First-principles data

We ran HSE on V$_{O}$[0] (site 1 of 4) in ordered Hf$_{0.5}$Zr$_{0.5}$O$_{2}$ (Pc) (24-atom cell) and found that its calculated largest spacing between adjacent energy levels near the Fermi level is 3.336 eV and its calculated HOMO-LUMO gap is 1.839 eV.
When the Fe$_{2}$ScTa(110) surface (Fm$\bar{3}$m) (4.3 Å film) is calculated with PET-OMat-S (machine-learned potential), the surface formation energy is 1.79 J/m2.
We ran rev-vdW-DF2 on V$_{Te}$[0] (next to 3 Ge and 3 Sb) in GeSb$_{2}$Se$_{2}$Te$_{2}$ (R3m) (28-atom cell, from the pure elements) and found that its formation energy E$_{f}$ is 1.52 eV.
We ran SevenNet-0 (machine-learned potential) on the FeLiP(100) surface (P4/nmm) (9.2 Å film) and found that its surface formation energy is 1.12 J/m2.
We ran GGA-PBEsol on C$_{3}$Si (P$\bar{4}$m2) and found that its V/N is 7.9 Å³ per atom.
When the ordered Sr$_{0.5}$Ca$_{0.5}$S$_{0.5}$Te$_{0.5}$(11$\bar{2}$0) surface (R3m) (8.8 Å film) is calculated with GGA-PBE, the mean distance to the closest neighbouring atom is 2.864 Å, the geometric slab thickness excluding atomic radii is 7.255 Å and the minimum atomic pair distance r$_{min}$ is 2.741 Å.
When the CuPt-ordered In$_{0.5}$Ga$_{0.5}$P(11$\bar{2}$0) surface (8.0 Å film) is calculated with PET-MAD-S 1.6 (machine-learned potential), the surface formation energy is 0.72 J/m2.
When the (10-10) surface of TaMoN2 (P-3m1) (4.9 Å film) is calculated with DFT-LDA, the surface formation energy is 2.39 J/m2.